Calculations on zinc silicon nitride (space group R-3m) with rMS-RPBEl yield an orientationally averaged effective hole mass (harmonic average) of 0.657 mₑ.
With DFT (PBEsol), we obtain for Ba₂Zn₂As₂O (space group I4/mmm) a mean atomic volume of 23 A^3/atom.
With DFT (PBEsol), we obtain for ScInAlN₃ (space group P3m1) a CBM effective mass of 0.52 mₑ.
With MS2, we obtain for moly disilicide (space group P4/mmm) (cell parameters taken from FeSi₂) a density of electronic states g(E) within roughly 0.2 eV on either side of the Fermi level of 0.542 states/eV per atom and an average Fermi velocity of 4.215 10⁵ m/s.